Computed values

Crystal & Case & Method & Remark & Result \\
\hline
B- and P-doped silica glass with B:P:Si = 3:2:14 (simulated as Si$_{28}$B$_6$P$_4$O$_{75}$) & reaction Si-O + HBr → Si-Br + H-O of one molecule with one Si-O bond, scission of a representative 1.61 Å bond, with 4 O around the attacked silicon and 2 Si subtending 150° at the leaving oxygen & PBE0-D3(BJ) on r²SCAN+rVV10 geometries & barely checked against measurements; the glass is a bond-switching model; probably about 0.2 eV too low, to judge by coupled cluster on molecules & barrier height ΔE‡ relative to the infinitely separated molecule and glass 1.71 eV; energy barrier relative to the most stable pre-reaction complex at the bond 2.08 eV \\
a-Al$_3$O$_3$N & reaction Al-O + NH3 → Al-NH2 + H-O of one molecule with one Al-O bond, one typical 1.98 Å Al–O bond, bonded neighbours: 3 O and 2 N for the target Al, 3 Al for the outgoing O, whose back-bonds lie at 88° and 123° to the bond & PBE0-D3(BJ) on r²SCAN+rVV10 geometries & barely checked against measurements; a learned potential made the glass; other bonds change too; probably about 0.2 eV too low, to judge by coupled cluster on molecules; the search is unsure in glasses with a metal & barrier height ΔE‡ relative to the infinitely separated molecule and glass 2.73 eV \\
a-Nb$_2$O$_5$ & reaction Nb-O + HBr → Nb-Br + H-O of one molecule with one Nb-O bond, scission of a representative 1.94 Å bond, with 7 O around the attacked niobium and 2 Nb subtending 166° at the leaving oxygen & rev-vdW-DF2 on r²SCAN+rVV10 geometries & barely checked against measurements; a learned potential made the glass; probably about 0.2 eV too low, to judge by coupled cluster on molecules; the search is unsure in glasses with a metal; the attacked bond doesn't fully break & barrier height ΔE‡ relative to the infinitely separated molecule and glass 1.11 eV; energy barrier relative to the most stable pre-reaction complex at the bond 0.19 eV \\
hydroxylated α-Al$_2$O$_3$ ((1-102)) with surface densities of 4.1 terminal and 4.1 bridging OH per nm² & reaction O-H* + HfCl4 → O-HfCl3* + HCl (first ligand exchange), surface supercell of 1.22 nm² & RPBE//r²SCAN+rVV10 & r2SCAN+rVV10 missed its lab check on barriers & relative energy of the transition state (zero = separated reactants) 0.28 eV \\
normal-density amorphous SiO$_2$ generated by bond switching & reaction Si-O + HBr → Si-Br + H-O of one molecule with one Si-O bond, one site chosen for a low-lying TS, d(Si–O) = 1.62 Å, ∠Si–O–Si = 122°, 4 O on the attacked Si, 2 Si on the leaving O & r²SCAN on r²SCAN+rVV10 geometries & barely checked against measurements; the glass is a bond-switching model; probably about 0.2 eV too low, to judge by coupled cluster on molecules; the attacked bond doesn't fully break & barrier height ΔE‡ relative to the infinitely separated molecule and glass 0.94 eV; energy barrier relative to the most stable pre-reaction complex at the bond 0.44 eV \\
organosilicate glass (SiCOH) with CH2 as a quarter of its bridges (modelled as Si32C16O48H32) & reaction Si-C + CH3OH → Si-OCH3 + H-C of one molecule with one Si-C bond, at one 1.86 Å bond picked for a low transition state, with the attacked Si bonded to 3 O and 1 C, and the leaving C to 2 H and 2 Si at angles of 108°, 111° and 114° to the bond & rev-vdW-DF2 on r²SCAN+rVV10 geometries & barely checked against measurements; the glass is a bond-switching model; probably about 0.2 eV too low, to judge by coupled cluster on molecules & barrier height ΔE‡ relative to the infinitely separated molecule and glass 1.43 eV; energy barrier relative to the most stable pre-reaction complex at the bond 1.82 eV \\
a-SiO$_2$ with OH:Si = 1:6 (Si$_{36}$O$_{75}$H$_6$ cell) & reaction Si-O + HBr → Si-Br + H-O of one molecule with one Si-O bond, lowest located in a site search for this bond type & PBE0-D3(BJ) on r²SCAN+rVV10 geometries & barely checked against measurements; the glass is a bond-switching model; probably about 0.2 eV too low, to judge by coupled cluster on molecules; a higher saddle may lie on the way & barrier height ΔE‡ relative to the infinitely separated molecule and glass 0.60 eV \\
a-ZnSnO$_3$ & reaction Zn-O + H2 → Zn-H + H-O of one molecule with one Zn-O bond, one typical site, d(Zn–O) = 2.07 Å, ∠Zn–O–X = 80°, 109° and 125° to this bond, attacked Zn coordination 4 O, leaving O coordination 3 Zn + 1 Sn & PBE0-D3(BJ) on r²SCAN+rVV10 geometries & barely checked against measurements; a learned potential made the glass; other bonds change too; probably about 0.2 eV too low, to judge by coupled cluster on molecules; the search is unsure in glasses with a metal; reducing the cations instead may be far more favourable; the energy may include a settling of the glass; a higher saddle may lie on the way & barrier height ΔE‡ relative to the infinitely separated molecule and glass 1.75 eV \\
hydrogenated amorphous silicon carbide (SiC:H) with 42% H (modelled as Si40C44H60) & reaction Si-H + CH3OH → Si-OCH3 + H2 of one molecule with one Si-H bond, at one 1.49 Å bond picked as typical, with the attacked Si bonded to 1 H and 3 C, and the leaving H to 1 Si & r²SCAN on r²SCAN+rVV10 geometries & barely checked against measurements; the glass is a bond-switching model; probably about 0.2 eV too low, to judge by coupled cluster on molecules & barrier height ΔE‡ relative to the infinitely separated molecule and glass 2.88 eV; energy barrier relative to the most stable pre-reaction complex at the bond 1.91 eV \\
a-WO$_3$ & reaction W-O + HCl → W-Cl + H-O of one molecule with one W-O bond, lowest located in a site search for this bond type & r²SCAN+rVV10 & barely checked against measurements; a learned potential made the glass; its cells are open ones, with large voids; probably about 0.2 eV too low, to judge by coupled cluster on molecules; the search is unsure in glasses with a metal; the molecule may have easier ways to react; the attacked bond doesn't fully break & barrier height ΔE‡ relative to the infinitely separated molecule and glass -0.22 eV \\
amorphous MgSiO3 & reaction Mg-O + H2 → Mg-H + H-O of one molecule with one Mg-O bond, at one 2.02 Å bond picked for a low product, with the attacked Mg bonded to 5 O, and the leaving O to 1 Si and 2 Mg at angles of 91° and 137° to the bond & r²SCAN+rVV10 & barely checked against measurements; a learned potential made the glass; other bonds change too; probably about 0.2 eV too low, to judge by coupled cluster on molecules; the search is unsure in glasses with a metal; counted from a lower form of the glass & barrier height ΔE‡ relative to the infinitely separated molecule and glass 2.20 eV \\
a-As$_2$Se$_3$ & reaction As-As + HCl → As-Cl + H-As of one molecule with one As-As bond, at one 2.53 Å bond picked for a low product, with the attacked As bonded to 2 Se and 1 As, and the leaving As to 1 Se and 2 As at angles of 85° and 95° to the bond & r²SCAN+rVV10 & barely checked against measurements; a learned potential made the glass; probably about 0.2 eV too low, to judge by coupled cluster on molecules & barrier height ΔE‡ relative to the infinitely separated molecule and glass 1.41 eV; energy barrier relative to the most stable pre-reaction complex at the bond 1.38 eV \\
β-Si3N4(0001) with 6.0 NH2 and 6.0 NH per nm² & etch step (*N)SiF3 + HF(g) + HF(g) → *NH + HF(g) + SiF4(g) (HF breaking the last Si-N back bond, with a second HF as the proton's relay; once the site has reacted with 2 HF; the site also has a dative bond), 1.50 nm² cell & rev-vdW-DF2//r²SCAN+rVV10 & r2SCAN+rVV10 missed its lab check on barriers; a higher saddle may lie on the way; a lower path may exist; the reference surface relaxed to a lower form; the saddle covers only a later part of the step & apparent activation barrier relative to the separated reactants 0.50 eV \\
a-SiOCN containing 11 at.% H (Si$_{40}$O$_{40}$N$_{18}$C$_{10}$H$_{14}$ cell) & reaction Si-C + CH3OH → Si-OCH3 + H-C of one molecule with one Si-C bond, single representative site, bond length 1.86 Å, nearest neighbors 2 O, 1 N and 1 C for the attacked Si and 2 H and 2 Si for the leaving C, whose other bonds lie at 109°, 110° and 112° to the breaking bond & PBE0-D3(BJ) on r²SCAN+rVV10 geometries & barely checked against measurements; the glass is a bond-switching model; probably about 0.2 eV too low, to judge by coupled cluster on molecules & barrier height ΔE‡ relative to the infinitely separated molecule and glass 2.36 eV; energy barrier relative to the most stable pre-reaction complex at the bond 3.15 eV \\
a-GeSe & reaction Ge-Ge + H2 → Ge-H + H-Ge of one molecule with one Ge-Ge bond, at a 2.72 Å bond chosen as representative, where the Ge under attack is bound to 2 Se and 1 Ge and the departing Ge to 2 Se and 2 Ge, the latter's back bonds at 114°, 115° and 127° to the bond & rev-vdW-DF2 on r²SCAN+rVV10 geometries & barely checked against measurements; a learned potential made the glass; probably about 0.2 eV too low, to judge by coupled cluster on molecules & barrier height ΔE‡ relative to the infinitely separated molecule and glass 1.13 eV; energy barrier relative to the most stable pre-reaction complex at the bond 1.09 eV \\
amorphous SiOₓ with x = 1.75 (modelled as Si40O70) & reaction Si-O + H2 → Si-H + H-O of one molecule with one Si-O bond, at one 1.63 Å bond picked as typical, with the attacked Si bonded to 3 O and 1 Si, and the leaving O to 2 Si at an angle of 144° to the bond & PBE0-D3(BJ) on r²SCAN+rVV10 geometries & barely checked against measurements; the glass is a bond-switching model; probably about 0.2 eV too low, to judge by coupled cluster on molecules & barrier height ΔE‡ relative to the infinitely separated molecule and glass 2.83 eV; energy barrier relative to the most stable pre-reaction complex at the bond 3.00 eV \\
hydrogenated amorphous carbon (a-C:H) with 36% H (modelled as C96H54) & reaction C=C + HBr → C(Br)-CH of one molecule with one C=C bond, mean over 3 typical bonds & PBE0-D3(BJ) on r²SCAN+rVV10 geometries & barely checked against measurements; the glass is a bond-switching model; probably about 0.2 eV too low, to judge by coupled cluster on molecules; many such bonds gave no path & barrier height ΔE‡ relative to the infinitely separated molecule and glass 1.72 eV \\
a-Hf$_2$Si$_2$O$_5$N$_2$ & reaction Si-O + NH3 → Si-NH2 + H-O of one molecule with one Si-O bond, representative site, bond length 1.6 Å, first shell of attacked Si: 2 O + 2 N, first shell of leaving O: 1 Si + 2 Hf at 94° and 154° to the bond & r²SCAN+rVV10 & barely checked against measurements; a learned potential made the glass; other bonds change too; probably about 0.2 eV too low, to judge by coupled cluster on molecules; the search is unsure in glasses with a metal; the highest of 3 saddles; a higher saddle may lie on the way & barrier height ΔE‡ relative to the infinitely separated molecule and glass 2.37 eV \\
porous organosilicate glass (SiCOH) with two methyl groups to three Si (modelled as Si27C18O45H54) & reaction Si-CH3 + HBr → Si-Br + CH4 of one molecule with one Si-CH3 bond, lowest found in a search over such bonds & r²SCAN on r²SCAN+rVV10 geometries & barely checked against measurements; the glass is a bond-switching model; probably about 0.2 eV too low, to judge by coupled cluster on molecules & barrier height ΔE‡ relative to the infinitely separated molecule and glass 1.45 eV \\
surface-fluorinated wurtzite ZnO(10-10), θ(F) = 11.9 nm⁻² & ligand transfer F* + ZrCl4 → Cl* + ZrFCl3, which hands Cl to a top Zn atom (originally bonded to 4 F and 1 O), cell area 1.34 nm² & ωB97M-V//r²SCAN+rVV10 & r2SCAN+rVV10 missed its lab check on barriers; a higher saddle may lie on the way; the surface is metastable, as it has a lower form & apparent activation barrier relative to the separated reactants -1.97 eV; E$_{TS}$ − E$_{products}$(ads) 0.58 eV \\
surface-fluorinated bixbyite In$_2$O$_3$(111) (F coverage: 3.4 atoms/nm²) & ligand transfer F* + AlCl(CH3)2 → CH3* + AlFCl(CH3), which hands CH3 to a top In atom (originally bonded to 3 O and 3 F; already with 2 CH3 in place of as many F; already 2.7 Å from its original site), cell area 1.78 nm² & r²SCAN+rVV10 & this method missed its lab check on barriers; the barrier may be largely the molecule's release from another site & apparent activation barrier relative to the separated reactants -0.93 eV \\
a-ZrSiO$_4$ & reaction Si-O + NH3 → Si-NH2 + H-O of one molecule with one Si-O bond, at one 1.68 Å bond selected for low product energy, attacked Si coordinated by 4 O, leaving O by 1 Si and 2 Zr, its other bonds at 101° and 129° to the breaking bond & PBE0-D3(BJ) on r²SCAN+rVV10 geometries & barely checked against measurements; a learned potential made the glass; other bonds change too; probably about 0.2 eV too low, to judge by coupled cluster on molecules; the search is unsure in glasses with a metal & barrier height ΔE‡ relative to the infinitely separated molecule and glass 1.49 eV \\
a-GeSe$_2$ & reaction Se-Se + H2S → Se-SH + H-Se of one molecule with one Se-Se bond, typical homopolar bond of 2.35 Å, target Se with 1 Se and 1 Ge neighbours, departing Se with 1 Se and 1 Ge neighbours, making 94° with the bond & PBE0-D3(BJ) on r²SCAN+rVV10 geometries & barely checked against measurements; a learned potential made the glass; probably about 0.2 eV too low, to judge by coupled cluster on molecules; the highest of 2 saddles; leaves out any barrier to the bond's final parting; a higher saddle may lie on the way & barrier height ΔE‡ relative to the infinitely separated molecule and glass 1.29 eV; energy barrier relative to the most stable pre-reaction complex at the bond 1.75 eV \\
a-GeS$_2$ & reaction Ge-S + HBr → Ge-Br + H-S of one molecule with one Ge-S bond, lowest located in a site search for this bond type & r²SCAN+rVV10 & barely checked against measurements; a learned potential made the glass; probably about 0.2 eV too low, to judge by coupled cluster on molecules; the molecule may have easier ways to react & barrier height ΔE‡ relative to the infinitely separated molecule and glass -0.17 eV \\